DFT results

1. am-InGaZnO4, O atom (bonded to 2 In and 2 Ga; 3.81 Å from the defect) at interstitial H (charge -1; as a hydroxyl; nearest metals In at 2.6 Å, Zn at 2.6 Å, Ga at 2.7 Å, Ga at 2.8 Å and In at 3.0 Å): DFT-r2SCAN (remark: such values missed their lab check; a learned potential made the glass; metals trap two of the electrons, and in HSE06 such forms are almost never as stable as charge +1; includes a lasting rearrangement of the glass) quadrupole coupling C_Q of ¹⁷O 2.15 MHz, field-gradient asymmetry η 0.74